Ba1 Ca1 Cl2 F2 (P4mm, tetragonal) was studied in DFT-LDA, where its cell length a equals 4.038 Å, its unit-cell parameter c equals 6.887 Å, its crystal density equals 4.233 g/cm³, its average distance from each atom to its closest neighbor equals 2.592 Å, its min. F–1NN distance equals 2.351 Å and its longest center-to-vertex distance in the F coordination polyhedron equals 3.004 Å. Within DFT (PBEsol), Al2 As1 Ga2 Sb3 (Pm, monoclinic) is found to have a cell length a of 7.003 Å, a b-axis lattice constant of 4.253 Å, a unit-cell parameter c of 7.365 Å, a crystal density of 4.796 g/cm³, an average distance from each atom to its closest neighbor of 2.567 Å and a β (conventional cell) of 90.03 °.